Simulation summary

At the r2SCAN+rVV10//rev-vdW-DF2 level, AlH3(N(CH3)3) adsorbed on Al/Ni-terminated NiAl(110) precovered with 0.6 iPr-amd per nm² (1.64 nm² cell, iPr-amd: N,N'-diisopropylacetamidinate) (remark: the same calculation in rev-vdW-DF2 missed its lab check on clean surfaces) shows an E_ads (negative if bound) of -2.26 eV. According to r2SCAN+rVV10, ferroelectric orthorhombic (Pca2_1) ZrO2(001) sandwiched between RuAl(110) electrodes under short-circuit conditions (8 cation planes thick, CsCl-type RuAl strained to fit the film, abrupt single-domain model, polarization counted from cubic fluorite, polarized from bottom to top, with one O moved from the film's outermost layer into the electrode at the top interface, one per 80 Å², neutral cell, planes counted from the interface that the polarization points away from) (remark: not checked against measurements) has a layer-resolved defect-induced band shift vs. EF (cation layer 1) of -0.04 eV, a layer-resolved defect-induced band shift vs. EF (cation layer 2) of -0.08 eV, a layer-resolved defect-induced band shift vs. EF (cation layer 3) of -0.12 eV, a layer-resolved defect-induced band shift vs. EF (cation layer 4) of -0.16 eV, a layer-resolved defect-induced band shift vs. EF (cation layer 5) of -0.20 eV and a layer-resolved defect-induced band shift vs. EF (cation layer 6) of -0.25 eV. According to rev-vdW-DF2, a SiH3 adsorbate on Si-terminated NiSi2(111) bearing 9.5 Cl atoms nm⁻² (1.15 nm² cell) (remark: the surface itself rearranges; the layer rearranges into a higher form than its reference, and a lower one may exist) has a shortest Si_ads–Si_surf distance of 2.40 Å and a longest silicon-hydrogen bond length in the adsorbate of 1.49 Å. According to harmonic transition-state theory on RPBE//rev-vdW-DF2, N2H4* dissociation to 2 NH2* on the Ir(211) surface covered with 1.8 CH2CHCH2 per nm² (1.09 nm² cell) has a base-10 logarithm of the forward reaction rate constant in s⁻¹ at 200 °C of 11.9, a base-10 logarithm of the forward reaction rate constant in s⁻¹ at 300 °C of 12.2, a base-10 logarithm of the forward reaction rate constant in s⁻¹ at 400 °C of 12.4 and a log₁₀(k_−1/s⁻¹), reverse step, per site with θ = 1 for each reacting adsorbate, T = 300 °C of -11.3. According to PBEsol on HSE06 geometries, a defect pair of As-site C and a vacant As site in zinc blende GaAs (F-43m) (charge +1, spin 1/2, about Cs symmetry, nucleus: Ga with 4 As at 2.45 to 2.47 Å, 3.99 Å from the atom with the most spin) (remark: this charge is never the stable one) has a Voronoi spin population of the atom of 0.014 electrons. At the r²SCAN level, an O atom (bonded to 2 In and 2 Zn; 3.77 Å from the defect) at interstitial H (charge -1; as a hydroxyl; nearest metals Zn at 2.3 Å, Zn at 2.4 Å, Zn at 2.5 Å, In at 2.9 Å and Zn at 2.9 Å) in amorphous In-Ga-Zn oxide (In:Ga:Zn = 5:1:6) (remark: not checked against measurements; a learned potential made the glass; it may ionize in a larger cell; metals trap two of the electrons, and in HSE06 such forms are almost never as stable as charge +1; includes a lasting rearrangement of the glass; without the cell's charged background, about 0.2 eV higher per unit of positive charge; with the core hole its sign may differ) shows an O 1s BE shift (initial state only) vs. mean O BE of the defect-free film of 0.26 eV and a change in the atom's initial-state O 1s binding energy on introducing the defect of 0.18 eV. At the r2SCAN+rVV10 level, a self-standing CeO2(100) film of 4 cationic layers derived from the bulk Fm-3m fluorite structure (bare) (remark: not checked against measurements) shows an average cation Bader charge in cation layer 1 from the surface (averaged over both surfaces) of 2.33 e and an average cation Bader charge in cation layer 2 from the surface (averaged over both surfaces) of 2.38 e. According to RPBE//rev-vdW-DF2, SiClF* dissociation to SiF* + Cl* on the CoSi2(110) surface exposing both Co and Si (remark: not checked against measurements) has a ΔE_rxn (species adsorbed separately) of -0.34 eV. At the HSE level, a defect pair of O-site F and a vacant O site in hexagonal La2O3 (P-3m1) (charge -2, spin 3/2, on the O site with 6 La at a mean 2.73 Å and the O site with 4 La at a mean 2.39 Å, about Cs symmetry, nucleus: La with 6 O at 2.40 to 3.05 Å, 3.76 Å from the atom with the most spin) (remark: hardly checked against measurements for such a metal; the ground state is unsure; the orbital term is left out, and may be large; the isotropic part lacks core polarization) shows a ¹³⁹La A-tensor principal component (smallest in magnitude) of 28.0 MHz, an intermediate-magnitude principal value of the HFC tensor A(¹³⁹La) of 33.7 MHz and an eigenvalue of the ¹³⁹La hyperfine interaction tensor with the largest absolute value of 37.8 MHz. According to PBEsol on rescaled r2SCAN geometries, a self-supporting film (orientation (110), thickness 0.7 nm) of cubic Nb (Im-3m) (3 atomic layers, with 6.4 O atoms/nm² adsorbed in an ordered layer on the top face, 300 K, current along [001]) (remark: not checked against measurements) has a width-normalized ballistic conductance of 11.8 G₀/nm, a ballistic electrical conductance divided by cross-section area of 1.31 ×10¹⁵ S/m², a (G_bal/A)/(G_bal/A)_bulk of 0.665, an electrical conductivity normalized to the bulk value for the same constant relaxation time of 0.468 and a ballistic conductance ratio G/G_clean (same crystallographic direction) of 0.721. According to HSE, carbon on an outer N site in a free-standing MoSi2N4 monolayer (remark: depends on the cell's size; not checked against measurements) has a formation energy when neutral (from graphite and N2 gas) of 3.74 eV. At the HSE level, a defect pair of O-site F and Al-site Mg in rhombohedral LaAlO3 (R-3c) (in its lowest form at each charge) (remark: rough, as the host's stress is far from linear; the supercell may bias an open shell's anisotropy; not checked against measurements) shows a (+1/0) charge transition level above the VBM at -1.5% hydrostatic volume change of 0.205 eV, a (+1/0) charge transition level above the VBM at +1.5% hydrostatic volume change of 0.237 eV, a (+1/0) charge transition level above the VBM at +2% biaxial strain in the (001) plane of 0.242 eV, a thermodynamic transition level (+1/0) relative to the valence band maximum, uniaxial stress along [100] giving -1% strain, energetically preferred orientation of 0.111 eV and a thermodynamic transition level (+1/0) relative to the valence band maximum, uniaxial stress along [100] giving +1% strain, energetically preferred orientation of 0.175 eV. According to detailed balance with unit sticking on r2SCAN+rVV10//rev-vdW-DF2, NiCl2 adsorbed on Ni/Si-terminated NiSi(010) (axes b < a < c) (remark: the same calculation in rev-vdW-DF2 missed its lab check on binding energies; some starts fell apart, so it may be short-lived) has a log10 of the desorption rate constant in s⁻¹ at 200 °C of -21.8, a log10 of the desorption rate constant in s⁻¹ at 300 °C of -15.0 and a log10 of the desorption rate constant in s⁻¹ at 400 °C of -10.3. At the r²SCAN level, V_O defect in the interface region of a-ZrO2 on a-SiO2 (4.1 Å into the amorphous SiO2 from interface 2, at a site bonded to 2 Si) (remark: one site in one model; a metastable level in HSE06; the same calculation in HSE06 missed its lab check) shows an E(+1/0) − EV, with EV of amorphous ZrO2 of 0.64 eV. At the r2SCAN+rVV10 level, a shorted capacitor of polar (Pca21) HfO2 (001) between W(110) electrodes (8 cation planes thick, bcc W strained to fit the film, abrupt single-domain model, polarization counted from cubic fluorite, with 1 O added for each outermost cation at its top interface, polarized toward the top interface) (remark: the same calculation in HSE06 missed its lab check) shows an electron barrier Φe at the interface with negative bound polarization charge of 1.77 eV, an n-type Schottky barrier with polarisation pointing towards the interface of 1.78 eV, a depth of the valence-band maximum below the electrode Fermi level (P away from the interface) of 3.17 eV and a depth of the valence-band maximum below the electrode Fermi level (P toward the interface) of 3.17 eV. At the HSE level, C migration by the vacancy mechanism in cubic Y2O3 (Ia-3) (path: the lowest for long-range travel, on O's site, paired with a vacancy of O, charge -2) (remark: a rival form or path lies close; not checked against measurements) shows a lowest principal value of the elastic dipole difference, saddle point minus orientation-averaged ground state (positive = expansive) of -1.3 eV, a ΔP2 (ΔP1 ≤ ΔP2 ≤ ΔP3), principal values of the saddle-point elastic dipole minus the orientation-averaged ground-state dipole, positive = expansive of 3.6 eV and a ΔP_max, largest principal elastic dipole of the transition state after subtracting the orientation-averaged ground-state dipole (positive for dilatation of the crystal) of 12.9 eV. At the r2SCAN ΔSCF on r2SCAN+rVV10 geometries level, an N atom (in C3H11AlN; bonded to 3 C and Al) of reacted AlH3(NMe3) (split into C3H11AlN (on Mo) and H (on Mo)) on bare Mo(110) (coverage 0.89 per nm²) (remark: its lab check passed, but had no case like this; other products may be lower; the hole is probably overscreened in this small cell) shows a binding energy of the N 1s photoemission line (zero at the Fermi level, calibrated using one measured line) of 402.12 eV. At the r2SCAN on r2SCAN+rVV10 geometries level, a C atom (in C4H10AlO4; bonded to 3 H and Al) of the adsorbed product of the step O-AlMe(OiPr)* + O3 → O-AlMe(OCMe2-OOOH)* (earlier: AlMe2(OiPr) monomer binds at O-H and loses Me as CH4) on surface-hydroxylated (0001) α-Al2O3 (areal density of bridging OH = 15.3 nm⁻²) (coverage 0.73 per nm²) (remark: the product may have lower forms) shows a ground-state q_Bader(C) of -0.68 e, a final-state Bader charge of C, including the core-hole charge of -1.32 e and a screening electrons gained by the adsorbate with the core hole (Bader count, which overstates charge transfer) of 0.10. According to LAK on r2SCAN geometries, P-4m2 GaAlAs2 with 3.4×10²⁰ Se atoms/cm³ occupying 1.56% of the As positions (ordered alloy, periodic array of neutral dopants, at the undoped r2SCAN lattice, no spin-orbit coupling) (remark: the same calculation in HSE06 missed its lab check) has a calculated band gap change of the undoped host at the same electron concentration in a jellium background of -0.002 eV. At the r²SCAN level, a defect pair of Si-site B and antisite Si on the N sublattice in β-Si3N4 (on the N site with 3 Si neighbours at a mean 1.73 Å, net spin 0 μB at charge 0 and 1 μB at charge -1) (remark: the same atoms are lower as another defect; one charge is never the lowest (negative U); other motions may carry the capture; such barriers missed their lab check, and real ones can be far lower) shows a Marcus barrier for valence-band hole capture by the -1 charge state of 1.05 eV. According to r2SCAN+rVV10, the reaction B-O + H2S → B-SH + H-O of one molecule with one B-O bond in borophosphosilicate glass with a 3:2:14 molar ratio of boron to phosphorus to silicon (model composition Si28B6P4O75) (at one 1.36 Å bond picked for a low product, with the attacked B bonded to 3 O, and the leaving O to 1 B and 1 Si at an angle of 149° to the bond) (remark: the glass is a bond-switching model) has a change in zero-point energy on forming the prereaction complex from the gas-phase molecule and the empty glass of 0.07 eV and a transition-state ΔZPE with respect to the free molecule and the bare glass of 0.00 eV. According to CCSD(T)//ωB97X-D3(BJ), the gas-phase conversion of GeH3I to GeH2I2 via protonolysis by HI with release of H2 has an enthalpy of reaction at 298 K of -62.9 kJ/mol. According to PBEsol ΔSCF on r2SCAN+rVV10 geometries, a C atom (bonded to O and Co; one of 2 alike) of intact adsorbed dicobalt hexacarbonyl tert-butylacetylene on bare cubic TaN(100), distorted (coverage 0.65 per nm²) (remark: not checked against measurements; the thin slab distorts; the surface is metastable, as it has a lower form; a lower magnetic state wasn't used; partly dissociated, with a bond stretched by over 18%; the slab is probably too thin, so it may be 0.4 eV off) has a core-level C 1s binding-energy shift (relative to C bonded to O and Co in gaseous CCTBA, a mean over 6 such atoms, after adding the adsorbate-free surface's work function) of -3.62 eV. At the optB88-vdW//rev-vdW-DF2 level, *SiH4 → *SiH3 + *H on Rh(211) predosed with chlorine to 5.6 atoms nm⁻² (1.07 nm² cell) (remark: the same calculation in rev-vdW-DF2 missed its lab check on clean surfaces' barriers; an adsorbed state may be short-lived; only a state on top of the layer, and a chemisorbed one may have been missed; it may split as it lands; no saddle, as the path falls straight to the products; the top lies below the separated reactants or products) shows a maximum energy along the proposed reaction path, relative to the adsorbed reactant of -0.03 eV.